Computed values

When the aqueous cleavage of the Si-H bond of Si(SiH3)3-H (a cluster model of silicon) by F⁻ (3 further explicit waters, etchant at 1 mol/L, direct path with no adduct) is calculated with ωB97M-V/C-PCM//B3LYP-D4 (remark: this method missed its lab check), the effective activation Gibbs energy at 25 °C (maximum rise above the lowest preceding minimum, reactants included) is 141.3 kJ/mol and the log10(k$_{Eyring}$/s⁻¹) per bond at 25 °C with 1 mol/L etchant is -12.0.